VB3(11-23) surface in R-3m
functional: r2SCAN
work function φ: 4.98 eV

NaAg3Sc4S8 in R3m
functional: r2SCAN
net spin moment: 0.00 μB per atom

Y3AgCuAuTe6 in P1
functional: HSE06
net spin moment: 0.00 μB per atom

A15 Ta3Ge in Pm-3n
functional: r2SCAN
formation energy per atom: -0.20 eV atom⁻¹

Zr5NbN6 in C2/m
functional: anisotropic Eliashberg theory in r²SCAN
anisotropic Migdal–Eliashberg critical temperature Tc calculated with r²SCAN: 19.0 K

Y2BeO4 in Pnma
functional: r2SCAN
density: 4.58 g/cm3
E_hull (compound itself excluded from the hull): 29 meV per atom
cohesive energy per atom: 6.93 eV atom⁻¹

HfZrCo2Sb2 in P-4m2
functional: r2SCAN
net spin moment: 0.00 μB per atom

Ti4Zn2O in C2/m
functional: r2SCAN
density: 5.67 g/cm3
E_hull (compound itself excluded from the hull): 41 meV per atom
cohesive energy per atom: 4.46 eV atom⁻¹
electronic density of states at the Fermi level N(EF): 0.74 per eV per atom

BeSiAs2 in Pmc21
functional: DD-RSH-CAM with spin-orbit coupling
offset of the lowest direct gap above the band gap calculated with DD-RSH-CAM: 0.31 eV

VW(210) surface in Pm-3m
functional: r2SCAN
surface energy per unit area: 3.43 J m-2

KCr(TeO3)2 in R3
functional: r²SCAN+U
density: 4.58 g/cm3
E_hull (compound itself excluded from the hull): 18 meV per atom

AlC2P in I-42d, start: r²SCAN
functional: G0W0@r²SCAN
lowest direct QP gap from one-shot GW starting from r2SCAN: 2.43 eV
minimum direct gap minus fundamental gap from G0W0 on top of r2SCAN: 0.00 eV

Hg2CdS3(100) surface in C2
functional: r2SCAN
surface energy per unit area: 0.31 J m-2

Fe2Co7Al2B8(110) surface in I-4m2
functional: r2SCAN
surface energy per unit area: 2.24 J m-2

BaGa2SiS6 in P1
functional: DD-r²SCANH with spin-orbit coupling
DD-r²SCANH Eg(min. direct) − Eg(fundamental): 0.14 eV

Ag2HgGeSe3S in Cm
functional: r²SCAN+rVV10
cell volume per atom: 24.9 Å³ per atom